r2SCAN meta-GGA predicts that Nb4In5Sn3 (space group #38) has an average volume per atom of 24.4 Å3/atom. HSE06 hybrid DFT predicts that ThGaSi (space group #109) has a calculated E_gap of 0.00 eV. r2SCAN meta-GGA predicts that SrIr2O5 (space group #63) (remark: without spin-orbit coupling) has a calculated E_gap of 0.21 eV. r2SCAN meta-GGA predicts that InRuO4 (space group #14) has a crystallographic density Dx of 6.68 g/cm³, an energy above the convex hull of competing phases of 19 meV per atom and an E_coh of 4.70 eV per atom. r2SCAN meta-GGA gives Y5FeRu (space group #9) an elastic shear modulus of 21 GPa and a Young's modulus of 56 GPa. r2SCAN meta-GGA predicts that MgV2S3 (space group #194) has a bulk elastic modulus of 92 GPa. spin-polarised G₀W₀@HSE06 (with r2SCAN+U's spin-orbit coupling added) gives Cu2NiO4 (space group #15) an energy separation between spin-up and spin-down conduction band minima from one-shot GW on HSE06 with spin-orbit interaction of 0.00 eV, a G0W0(HSE06) quasiparticle gap including SOC of 1.77 eV and an energy of the lowest unoccupied d state above the CBM (G0W0 on HSE06, with SOC) of 0.00 eV. r2SCAN meta-GGA predicts that Hf2Ti3Co8Sn3 (space group #221) has an average volume per atom of 14.4 Å3/atom. DFT (PBEsol) predicts that the (310) surface of Ca2CoPd2Si (space group C2/m) (no spin) has a specific surface energy of 1.20 J m-2. r2SCAN+rVV10 predicts that Er(OH)Se (space group #62) has a crystallographic density Dx of 7.58 g/cm³ and an energy above the convex hull of competing phases of 0 meV per atom. r2SCAN+rVV10 predicts that ZnMn2SiS5 (space group #35) has a largest atom-resolved magnetic moment of 4.10 μB, a spontaneous magnetization of 0.00 T and a magnetic energy difference ΔE = E_other − EFM (lowest-energy other order) of -126 meV per magnetic atom. r2SCAN+rVV10 predicts that Mg3SiPN5 (space group #186) has a crystallographic density Dx of 2.55 g/cm³, an energy above the convex hull of competing phases of 278 meV per atom and an E_coh of 4.78 eV per atom.